Computed values

NiSnO3 (R3c); PBEsol+SOC; largest spin moment on one atom 1.419 μB; largest orbital moment on one atom, in size 0.131 μB
(10-11) hexagonal gadolinium oxysulfide surface (No. 164), film thickness 8.9 Å; HSE; largest spin moment on one atom 6.937 μB
CrTe2I (No. 12); TASK; largest spin moment on one atom 3.325 μB
Sr4RuFe3O12 (No. 123), neutral interstitial O, calculated in a cell of 40 atoms; GGA-PBEsol (remark: doubtful); largest spin moment on one atom 2.944 μB